DFT results

surface step N₂H₄* + Cl* → NH₂NH* + HCl* on an Ru(0001) slab carrying 6.9 preadsorbed Cl atoms per nm², surface cell area 1.02 nm²; optB88-vdW//rev-vdW-DF2 (remark: not checked against measurements; an adsorbed state may be short-lived); reaction energy (each species adsorbed separately) 1.03 eV